amorphous SiO2 surface with an OH density of 4.1 nm⁻², reaction Ru(tmm)(CO)3 → Ru(tmm)(CO)2* + CO (Ru(tmm)(CO)3 = tricarbonyl(trimethylenemethane)ruthenium) at a full inhibitor layer of (3-aminopropyl)triethoxysilane (bound by APTES + H* → SiC7H18NO2* + C2H6O; 1.4 per nm²), less one molecule per cell,, 1.45 nm² cell, gas at 10 Pa
functional: transition-state theory on rev-vdW-DF2//r²SCAN+rVV10
remark: not checked against measurements; one patch of a glass that a learned potential made; the slab has a lower form; with estimated vibrations
log10(net TOF / s⁻¹) at 150 °C, without competing reactions: -14.8
log10(net TOF / s⁻¹) at 250 °C, without competing reactions: -12.3
log10(net TOF / s⁻¹) at 350 °C, without competing reactions: -10.6